DFT results

MnRhP (Pnma), (010) surface, 3.6 Å film
functional: HSE06 hybrid DFT
density of states N(E) averaged over approximately E_F ± 0.2 eV: 0.422 states/eV per atom
spin polarization near the Fermi level: 35.40 %

S1 Sb4 Sc5 (I4/mmm), (100) facet, d_slab = 6.0 Å
functional: HSE06 hybrid DFT
density of states N(E) averaged over approximately E_F ± 0.2 eV: 0.442 states/eV per atom

Rh3 Ti2, (001) thin film, ca. 8 Å thick, outermost rhodium exchanged for nickel
functional: r²SCAN+SOC
density of states N(E) averaged over approximately E_F ± 0.2 eV: 1.176 states/eV per atom

Co1 Fe1 Pt1 (I4mm)
functional: DFT-LDA
density of states N(E) averaged over approximately E_F ± 0.2 eV: 1.406 states/eV per atom
Fermi-surface average of v_F: 2.634 10⁵ m/s
spin polarization near the Fermi level: -34.62 %
largest local magnetic moment (spin contribution): 2.565 μ_B

Ca4 Se5 Y1 (I4/mmm), (001) facet, d_slab = 14.6 Å
functional: GGA-PBEsol
density of states N(E) averaged over approximately E_F ± 0.2 eV: 0.159 states/eV per atom

Ag3 Pt2 (R3̄m)
functional: HSE06 hybrid DFT
density of states N(E) averaged over approximately E_F ± 0.2 eV: 0.313 states/eV per atom

Eu1 Li1 O2 (Pnma), (100) facet, d_slab = 16.9 Å
functional: GGA-PBEsol
density of states N(E) averaged over approximately E_F ± 0.2 eV: 1.141 states/eV per atom
spin polarization near the Fermi level: 100 %
largest local magnetic moment (spin contribution): 6.073 μ_B

SrIr2Si2 (I4/mmm), (100) surface, 16.4 Å film
functional: BLYP
density of states N(E) averaged over approximately E_F ± 0.2 eV: 0.450 states/eV per atom

As1 P1 V1 W1 (Pmn2₁)
functional: r2SCAN meta-GGA
density of states N(E) averaged over approximately E_F ± 0.2 eV: 0.570 states/eV per atom

C1 S3 Y4 (I4/mmm), (100) facet, d_slab = 5.4 Å
functional: r²SCAN+D3(BJ)
density of states N(E) averaged over approximately E_F ± 0.2 eV: 0.374 states/eV per atom

Al1 Au2 Ca1 (Pnma), (100) facet, d_slab = 3.7 Å
functional: vdW-DF2
remark: doubtful
density of states N(E) averaged over approximately E_F ± 0.2 eV: 0.545 states/eV per atom

TiVMo2N4 (P-6m2), (11-20) surface, 4.2 Å film
functional: WC
density of states N(E) averaged over approximately E_F ± 0.2 eV: 0.704 states/eV per atom

Au1 P1 Sr1 (P6̄m2)
functional: GGA-PBEsol
density of states N(E) averaged over approximately E_F ± 0.2 eV: 0.216 states/eV per atom
Hill-averaged shear modulus G_H: 40.09 GPa
Young's modulus (Voigt–Reuss–Hill average): 101.6 GPa
C11: 158.8 GPa
C12: 62.68 GPa
C13: 39.33 GPa

ZrIr (Cmcm)
functional: HISS
density of states N(E) averaged over approximately E_F ± 0.2 eV: 0.256 states/eV per atom

Al1 Ba1 Sr1 Zn1 (R3m), (112̄0) facet, d_slab = 8.9 Å
functional: DFT-LDA
density of states N(E) averaged over approximately E_F ± 0.2 eV: 1.230 states/eV per atom

V2 W1 (P6₃/mmc), (101̄0) facet, d_slab = 12.7 Å
functional: HSE12
density of states N(E) averaged over approximately E_F ± 0.2 eV: 0.499 states/eV per atom